First-principles data

When the band of the O-H stretch of hydrogen-bonded OH bonded to Si (one mode per cell) at the reacting site after the step O-H* + SiPh(OMe)3 → O-SiPh(OMe)2* + MeOH on a-SiO2 terminated by OH at an areal density of 4.1 nm⁻² (1.5 nm² surface cell) is calculated with rev-vdW-DF2 (remark: such values missed their lab check in r2SCAN+rVV10; one small patch, and a learned potential made the glass; the product may have lower forms), the harmonic wavenumber is 3327 cm-1.
When the band of the rock of PH2 bonded to Si (one mode per cell) at the reacting site after the step PH3(g) → PH2* + H* (at two neighbouring top atoms (bare Si and bare Si)) on otherwise H-covered Si(111) (1.2 nm² cell) is calculated with r2SCAN+rVV10 (remark: the product may have lower forms), the harmonic wavenumber is 688 cm-1 and the harmonic frequency with H replaced by D is 510 cm-1.
We ran RPBE at r2SCAN's lattice on the H(i)-Si(Hf) associate in monoclinic hafnium(IV) oxide (charge -1, C1 symmetry, local vibrational mode: the 3rd highest of 6) (remark: its lab check passed, but had no case like this) and found that its harmonic wavenumber is 929 cm-1.
We ran PBEsol on the band of the symmetric N-H stretch of hydrogen-bonded NH2 bonded to Si (one mode per cell) at the reacting site before the step N-MoF5* + N2H4 → N-MoF4(NHNH2)* + HF (earlier: MoF6 binds at N-H and loses F as HF; one surface proton had also moved) on β-Si3N4(0001) surface terminated with 6.0 NH2 and 6.0 NH per nm² (1.5 nm² surface cell) (remark: such values missed their lab check in r2SCAN+rVV10) and found that its harmonic wavenumber is 3346 cm-1.
We ran RPBE at r2SCAN's lattice on C(i) in 4H-carborundum (P63mc) (4H polytype, charge -2, C1 symmetry, local vibrational mode: the 2nd highest of 2) and found that its harmonic wavenumber is 1015 cm-1.
When the band of the O-H stretch of hydrogen-bonded OH bonded to two Al and Hf (2 modes per cell) at the reacting site after the step O-H* + HfI4 → O-HfI3* + HI on surface-hydroxylated α-Al2O3(0001) with bridge-bonded OH at an areal density of 15.3 nm⁻² (1.4 nm² surface cell) is calculated with rev-vdW-DF2 (remark: such values missed their lab check in r2SCAN+rVV10; the product may have lower forms), the harmonic freq. (intensity-weighted avg.) is 3197 cm-1.
We ran rev-vdW-DF2 on the band of the S-H stretch of SH bonded to Ge (one mode per cell) at the reacting site after the step H2S(g) → SH* + H* (at two bonded surface atoms (bare Ge and bare Ge)) on otherwise H-terminated Ge(110) (1.4 nm² surface cell) (remark: the product may have lower forms) and found that its harmonic wavenumber is 2541 cm-1.